Computed values

crystal & space group & method & remark & result & experiment \\
\hline
ErBr3 & R-3 & vdW-DF3-opt2 & - & density ρ 5.15 g/cm³ & density 4.93 g/cm³ (FeCl3 type) \\
GdMgIn & P-62m & r2SCAN meta-GGA & - & formation energy per atom -0.5 eV per atom & - \\
SmZn2Ge2 & I4/mmm & GGA-PBE & 4f moments left out & net spin moment 0.0 μB/atom & - \\
K2SiTe3 & C2/m & r2SCAN meta-GGA & - & net spin moment 0.0 μB/atom & - \\
Fr3InCl6 & R-3c & r2SCAN+rVV10 & - & density ρ 4.26 g/cm³; decomposition energy ΔEd (compound minus competing phases) 19 meV atom⁻¹ & - \\
Sr2IrNbO6 & P21/c & HSE06 hybrid DFT & - & calculated direct band gap 2.79 eV & - \\
K4CoNiP4 & C2/m & r2SCAN+rVV10 & - & density ρ 2.77 g/cm³; atomisation energy per atom 3.29 eV per atom & - \\
MnCo3N & P4/mmm & r2SCAN meta-GGA & - & maximum local magnetic moment 3.00 μ_B; spontaneous magnetization 1.84 T; abs(P(EF)) 63 %; magnetic energy difference ΔE = E_other − EFM (lowest-energy other order) 70.9 meV per magnetic atom & - \\